Calculated properties

TiCl4 adsorbed on Al-terminated γ-TiAl(110) precovered with 8.8 H per nm², 1.37 nm² cell | rev-vdW-DF2 | nearest-neighbor distance from adsorbate Ti to surface Ti: 2.82 Å | nearest-neighbour Ti_ads–Al_surf distance: 2.88 Å | nearest-neighbour Cl_ads–Al_surf distance: 2.31 Å | maximum Ti-Cl bond length within the adsorbate: 2.48 Å